First-principles data

Compound  Space group  Theory  Remark  Result
NaC₈  R3m, rhombohedral  r2SCAN+rVV10, from the optical spectrum  -  plasma energy of the free electrons 4.70 eV
NdPaO₄  P4/mmm, tetragonal  DFT (r2SCAN)  4f levels left out  calculated band gap 2.6 eV